Task: estimate the DFT-LDA result for orthorhombic NiZn₆ in Cmcm.
Answer: DOS near EF (about ±0.4 eV) 0.270 states/eV per atom

Task: estimate the WC result for G-phase MnAl₁₂.
Answer: DOS near EF (about ±0.4 eV) 0.300 states/eV per atom

Task: estimate the DFT (PBEsol) result for a neutral Hf antisite on the Pt site (HfPt) in tetragonal Hf₂PtAl₂ in P4/mbm (40 atoms per supercell).
Answer: DOS near EF (about ±0.4 eV) 0.520 states/eV per atom

Task: estimate the DFT (PBEsol) result for the neutral H interstitial (Hᵢ) in trigonal Ba₂Rh in P3̄m1 (27 atoms per supercell).
Answer: DOS near EF (about ±0.4 eV) 0.633 states/eV per atom

Task: estimate the DFT (PBEsol) result for orthorhombic La₂PTe in Pmmn.
Answer: DOS near EF (about ±0.4 eV) 0.401 states/eV per atom, arithmetic mean of the Voigt and Reuss shear moduli 36.44 GPa, VRH Young's modulus 92.88 GPa, highest Γ-point phonon frequency of the simulation cell 260.1 cm⁻¹, Poisson's ratio (Voigt–Reuss–Hill average) 0.274 and polycrystalline longitudinal elastic wave velocity vl 4.377 km s⁻¹

Q: What does r²SCAN+rVV10 give for monoclinic Ge₇C₅ in Cm (remark: doubtful)?
A: The DOS near EF (about ±0.4 eV) is 0.109 states/eV per atom.

Q: What does r2SCAN meta-GGA give for tetragonal InGaAlTe₄ in I4̄ (remark: doubtful: it relaxed to a cell whose proportions differ from the given one's by over 8%)?
A: The DOS near EF (about ±0.4 eV) is 0.270 states/eV per atom and the In₂AlTe₄–Ga₂AlTe₄ mixing energy (I4̄2m endmembers as reference) is -8.791 meV per atom.

Q: What does r2SCAN meta-GGA give for rhombohedral Hf₄NbC₄N in R3̄m?
A: The DOS near EF (about ±0.4 eV) is 0.214 states/eV per atom.

Task: estimate the DFT (PBEsol) result for monoclinic Sr₂MgCd₃Sb₂Bi₂ in Cm.
Answer: DOS near EF (about ±0.4 eV) 0.052 states/eV per atom and SrMg₂SbBi–SrCd₂SbBi mixing energy (P3m1 endmembers as reference) -2.105 meV per atom

Task: estimate the r2SCAN meta-GGA result for Cu10Sn5Te13I2 in P1 (close pair) (remark: doubtful: the average over energy may be far from the value at the Fermi level itself, and can even change the other way).
Answer: DOS near EF (about ±0.4 eV) 0.293 states/eV per atom

Task: estimate the HSE06+D3(BJ) result for Li on the Cu site (LiCu) in trigonal CuAs₂Se in P3m1 (substituted fraction x = 1/9).
Answer: DOS near EF (about ±0.4 eV) 0.395 states/eV per atom

Q: What does HSE06 hybrid DFT give for B substituting for N (next to 1 Mo and 5 Sc) in Sc3MoN4 in P2/c (1 in 16)?
A: The DOS near EF (about ±0.4 eV) is 0.145 states/eV per atom.

Q: What does GFN1-xTB (tight binding) give for Bi on the Ge site (BiGe) (next to 1 C) in triclinic Ge₂Si₃C₅ in P1 (substituted fraction x = 1/8)?
A: The DOS near EF (about ±0.4 eV) is 0.154 states/eV per atom.

Q: What does r²SCAN+D3(BJ) give for F substituting for O in Y4O in Pm-3m (1 in 8)?
A: The DOS near EF (about ±0.4 eV) is 1.145 states/eV per atom.

Task: estimate the optPBE-vdW result for BaPt2P in I41/amd.
Answer: DOS near EF (about ±0.4 eV) 0.375 states/eV per atom

Task: estimate the r²SCAN+D3(BJ) result for In on the Ge site (InGe) in orthorhombic Ti₄GeN₂ in Cmcm (substituted fraction x = 1/6).
Answer: DOS near EF (about ±0.4 eV) 0.469 states/eV per atom